First-principles data

BaGa4 (I4/mmm, no. 139), Ca incorporated on the Ba sublattice, 1 out of 5 by PET-MAD-S 1.6 (machine-learned potential) -> energy of substitution 0.6 eV